Simulation summary

trigonal SnSi<sub>7</sub>C<sub>4</sub>Ge<sub>4</sub> (P3m1) (+1.6% biaxial strain in the (0001) plane, other dimensions held) was studied in DFT-PBEsol (remark: doubtful), where its strain energy equals 5.489 meV per atom.

A sheet of ScSbSe2Te (+1% biaxial strain in its plane) was studied in PET-OMat-S+D3(BJ) (machine-learned potential), where its strain energy equals 1.347 meV per atom and its average in-plane stress σ<sub>2D</sub> (+ tensile, − compressive) equals 0.774 N/m.

Within optB88-vdW, tetragonal ordered Sn<sub>0.5</sub>Ge<sub>0.5</sub>O (P4/nmm) (+1% uniaxial strain along [110]) is found to have a strain energy of 0.998 meV per atom and a uniaxial stress (tension positive) of 1.682 GPa.

Within PBE+D3(BJ), hexagonal zirconium chloride ZrCl<sub>3</sub> (P6<sub>3</sub>/mcm) (-3.6% biaxial strain in the (10-10) plane, other dimensions held) is found to have a strain energy of 17.40 meV per atom and a half-trace of the in-plane stress tensor (compression negative) of -2.974 GPa.

Within rigid-ion Morse (force field), orthorhombic Zr<sub>3</sub>GeO<sub>8</sub> (Immm) (+2% uniaxial strain along [010], other dimensions held) is found to have a strain energy of 7.467 meV per atom and a uniaxial stress (tension positive) of 9.699 GPa.

Within DFT-PBE, monoclinic ordered Sc<sub>0.6</sub>In<sub>0.4</sub>N (C2/m) (+1% uniaxial strain along [001], other dimensions held) is found to have a strain energy of 1.389 meV per atom and a uniaxial stress (tension positive) of 3.531 GPa.

In3GaP4 (Amm2) (+1.12% shear strain between [100] and [010]) was studied in DFT-PBEsol, where its strain energy equals 0.227 meV per atom and its tangential stress equals 0.267 GPa.

Within r2SCAN+rVV10, Li2PdO2 (Immm) (-2.25% uniaxial strain along [010]) is found to have a strain energy of 2.544 meV per atom and a uniaxial stress (tension positive) of -3.180 GPa.

monoclinic KFeSSe (Cc) (+2.4% biaxial strain in the (001) plane) was studied in MACE-MPA-0 (machine-learned potential) (remark: not the ground state), where its strain energy equals 2.833 meV per atom and its half-trace of the in-plane stress tensor (compression negative) equals 0.668 GPa.

WMoO6 (P4/n) (+1.5% biaxial strain in the (001) plane, other dimensions held) was studied in DFT-PBE, where its strain energy equals 1.710 meV per atom and its half-trace of the in-plane stress tensor (compression negative) equals 2.517 GPa.

theta-Al<sub>2</sub>O<sub>3</sub> (-2.4% uniaxial strain along [001]) was studied in DFT-PBEsol, where its strain energy equals 5.139 meV per atom and its uniaxial stress (tension positive) equals -7.067 GPa.

monoclinic PbGe<sub>3</sub>Si<sub>2</sub>N<sub>8</sub> (Pm) (-3.6% uniaxial strain along [010], other dimensions held) was studied in PET-MAD-S 1.6 (machine-learned potential), where its strain energy equals 21.04 meV per atom and its uniaxial stress (tension positive) equals -15.62 GPa.

columbite TiO<sub>2</sub> (-1% uniaxial strain along [001]) was studied in GFN1-xTB (tight binding), where its strain energy equals 0.628 meV per atom and its uniaxial stress (tension positive) equals -2.215 GPa.

Within DFT-PBE, tetragonal ordered Hf<sub>0.5</sub>Zr<sub>0.5</sub>Se<sub>2</sub> (I-4m2) (-3% uniaxial strain along [001]) is found to have a strain energy of 2.529 meV per atom and a uniaxial stress (tension positive) of -1.022 GPa.

Within DFT-PBE, tetragonal barium titanium tin oxide Ba<sub>2</sub>TiSnO<sub>6</sub> (P4/mmm) (+1.5% biaxial strain in the (001) plane) is found to have a strain energy of 5.209 meV per atom and a half-trace of the in-plane stress tensor (compression negative) of 4.057 GPa.

trigonal Ga<sub>2</sub>AlP<sub>2</sub>As (P3m1) (-2.4% biaxial strain in the (0001) plane) was studied in GFN1-xTB (tight binding), where its strain energy equals 12.24 meV per atom and its half-trace of the in-plane stress tensor (compression negative) equals -3.830 GPa.

pyrite-type MgTe<sub>2</sub> (Pa-3) (-1.5% biaxial strain in the (111) plane) was studied in DFT-r2SCAN, where its strain energy equals 3.816 meV per atom and its half-trace of the in-plane stress tensor (compression negative) equals -1.388 GPa.

Ba2ZrTiO6 (P4/mmm) (+1.6% uniaxial strain along [110]) was studied in DFT-r2SCAN, where its strain energy equals 2.702 meV per atom and its uniaxial stress (tension positive) equals 4.132 GPa.

Within MACE-MPA-0 (machine-learned potential), alpha-MnS (Fm-3m) (+2.4% biaxial strain in the (001) plane) (remark: not the ground state) is found to have a strain energy of 5.948 meV per atom and a half-trace of the in-plane stress tensor (compression negative) of 2.144 GPa.

orthorhombic gold tin antimonide AuSn<sub>8</sub>Sb (C222) (-1.6% biaxial strain in the (001) plane) was studied in DFT-r2SCAN, where its strain energy equals 2.052 meV per atom and its half-trace of the in-plane stress tensor (compression negative) equals -0.763 GPa.

Within SevenNet-0+D3(BJ) (machine-learned potential), rhombohedral magnesium bismuth titanium oxide MgBi<sub>2</sub>TiO<sub>6</sub> (R-3) (+3% biaxial strain in the (0001) plane) is found to have a strain energy of 17.07 meV per atom and a half-trace of the in-plane stress tensor (compression negative) of 6.975 GPa.

Within DFT-PBEsol, rhombohedral Ge<sub>2</sub>ZrSnO<sub>6</sub> (R3m) (+1% biaxial strain in the (10-10) plane) is found to have a strain energy of 1.293 meV per atom and a half-trace of the in-plane stress tensor (compression negative) of 1.656 GPa.

alpha-GaN (-1% biaxial strain in the (0001) plane) was studied in DFT-PBE, where its strain energy equals 2.949 meV per atom and its half-trace of the in-plane stress tensor (compression negative) equals -4.069 GPa.

Within MACE-MPA-0+D3(BJ) (machine-learned potential), PbFCl-type BiOBr (+2.4% biaxial strain in the (001) plane, other dimensions held) is found to have a strain energy of 13.59 meV per atom and a half-trace of the in-plane stress tensor (compression negative) of 4.170 GPa.